DFT results

r2SCAN run on Bi1 Pd4 Pt1, slab cut parallel to the (010) plane, about 8 Å thick (on the ordered crystal's own axes), with Zn for the outermost Pd finished: electronic density of states near the Fermi level (within about 0.2 eV) = 0.419 states/eV per atom
SOGGA run on Hf5 Rh4 Ru1, slab cut parallel to the (110) plane, about 9 Å thick finished: electronic density of states near the Fermi level (within about 0.2 eV) = 0.588 states/eV per atom
r²SCAN+SOC run on Au2 Cu1 (space group I4/mmm, No. 139), (001) slab, 11.0 Å film finished: electronic density of states near the Fermi level (within about 0.2 eV) = 0.265 states/eV per atom
r2SCAN run on Pt4 Ta3 (space group I4/mmm, No. 139), (110) slab, 9.5 Å film finished: electronic density of states near the Fermi level (within about 0.2 eV) = 0.569 states/eV per atom
HISS run on Mn1 Ni2 Zn1 (space group Fm-3m, No. 225) finished: electronic density of states near the Fermi level (within about 0.2 eV) = 0.175 states/eV per atom, spin polarisation of the electronic states near the Fermi level = 26.39 %, highest spin magnetic moment among all atomic sites = 4.098 Bohr magnetons
r2SCAN run on CaY2Te3, (010) film, about 9 Å thick, with Sr for the outermost Ca finished: electronic density of states near the Fermi level (within about 0.2 eV) = 0.449 states/eV per atom
r2SCAN run on Al1 Cu4 Pt3 (space group R3m, No. 160), (11-20) slab, 5.4 Å film finished: electronic density of states near the Fermi level (within about 0.2 eV) = 0.666 states/eV per atom
HSE12+SOC run on Rh1 Ta4 (space group I4/m, No. 87), (110) slab, 15.1 Å film finished: electronic density of states near the Fermi level (within about 0.2 eV) = 0.651 states/eV per atom